Computed values

Crystal  Case  Functional  Remark  Cu 2p3/2 core-level binding energy (CLBE, Fermi-level reference, aligned to one measured peak) [eV]  Cu 2p3/2 binding energy shift relative to the substrate peak [eV]  Initial-state Cu 2p3/2 chemical shift referenced to the substrate signal [eV]  Final-state term of ΔE_B(Cu 2p3/2) relative to the substrate peak [eV]
pristine copper (100) substrate  surface Cu atom (bonded to 8 Cu, and to C and Al of the adsorbate; 0.2 Å above the adsorbate-free surface's top heavy atom) beside the adsorbed product of the step AlMe3 → AlMe2* + Me*, adsorbed at a surface density of 0.99 × 10¹⁴ per cm²  r²SCAN ΔSCF on r²SCAN+rVV10 geometries  its lab check passed, but had no case like this; the product may have lower forms  932.69  -0.12  -0.23  0.11